Calculated properties

Crystal; System; Theory; Remark; log10 of the forward rate constant from the adsorbed state (s⁻¹) at 250 °C
NH2/NH-terminated amorphous Si3N4 (4.3 NH2/nm², 4.3 NH/nm²); "reaction [C4H7O2]* + HfCp(NMe2)3 → NMe2* + [C4H7O2]Hf(C5H5)(NMe2)2 (HfCp(NMe2)3 = (cyclopentadienyl)tris(dimethylamido)hafnium) at a full inhibitor layer of butanoic acid (bound by nPrCOOH + NH2* → C4H7O2* + NH3; 4.3 per nm²), cell footprint 1.16 nm², gas pressure set to 10 Pa"; transition-state theory on ωB97M-V//r2SCAN+rVV10; "not checked against measurements; from a constrained structure, not a true saddle; its edge-sharing tetrahedra may be unusually reactive; one patch of a glass that a learned potential made; the slab has a lower form; with estimated vibrations"; -51.1
amorphous HfO2 with 6.7 OH/nm²; "reaction C5H13O2Si* + H2O → C5H14O3Si + H* at a full inhibitor layer of trimethoxy(propyl)silane (bound by Si(nPr)(OMe)3 + H* → SiC5H13O2* + CH4O; 2.5 per nm²), cell footprint 1.19 nm², gas pressure set to 10 Pa"; transition-state theory on ωB97M-V//r2SCAN+rVV10; "r2SCAN+rVV10 missed its lab check on layers' densities and losses; a higher saddle may lie on the way; one patch of a glass that a learned potential made; with estimated vibrations"; -2.8
methylated a-SiO2 slab modeling SiOCH, bearing 2.8 Si-CH3 groups and 1.4 OH groups per nm²; reaction Ru(tmm)(CO)3 → Ru(tmm)(CO)2* + CO (Ru(tmm)(CO)3 = tricarbonyl(trimethylenemethane)ruthenium), cell footprint 1.45 nm², gas pressure set to 10 Pa; transition-state theory on optB88-vdW//r2SCAN+rVV10; "r2SCAN+rVV10 missed its lab check on sticking probabilities; one patch of a glass that a learned potential made; the slab may have a lower form; with estimated vibrations"; -3.4
bare W(110) surface; "reaction Ru(EtCp)2 → Ru(EtCp)* + EtCp* (Ru(EtCp)2 = bis(ethylcyclopentadienyl)ruthenium) at a full inhibitor layer of butylphosphonic acid (bound by BuPO3H2 → PC4H10O3* + ½ H2; 5.4 per nm²), cell footprint 1.48 nm², gas pressure set to 10 Pa"; transition-state theory on rev-vdW-DF2//r2SCAN+rVV10; "not checked against measurements; a surface atom is drawn up, over an unknown barrier; from a constrained structure, not a true saddle; its electronic state is in doubt; with estimated vibrations"; -77.1
amorphous Al2O3 with 7.2 OH/nm²; "reaction [C6H6N]* + GaMe3 → Me* + [C6H6N]GaMe2 (GaMe3 = trimethylgallium) at a full inhibitor layer of aniline (bound by aniline + OH* → C6H6N* + H2O; 4.5 per nm²), cell footprint 1.11 nm², gas pressure set to 10 Pa"; transition-state theory on ωB97M-V//r2SCAN+rVV10; "not checked against measurements; from a constrained structure, not a true saddle; one patch of a glass that a learned potential made; the slab has a lower form; with estimated vibrations"; -14.3
pristine TiN(100); "reaction Mo(NtBu)2(NMe2)2 → Mo(NtBu)2(NMe2)* + NMe2* (Mo(NtBu)2(NMe2)2 = bis(tert-butylimido)bis(dimethylamido)molybdenum) at a full inhibitor layer of butylphosphonic acid (bound by BuPO3H2 → PC4H10O3* + ½ H2; 5.6 per nm²), less one molecule per cell,, cell footprint 1.78 nm², gas pressure set to 10 Pa"; transition-state theory on rev-vdW-DF2//r2SCAN+rVV10; "not checked against measurements; from a constrained structure, not a true saddle; with estimated vibrations"; -63.1
bare Cu(111) surface; "reaction OctPO3H2 → C8H18O3P* + H* (by C-H scission; OctPO3H2 = octylphosphonic acid), cell footprint 1.48 nm², gas pressure set to 10 Pa"; transition-state theory on rev-vdW-DF2//r2SCAN+rVV10; "this method missed its lab check on sticking probabilities; crowded by its periodic images; with estimated vibrations"; -1.2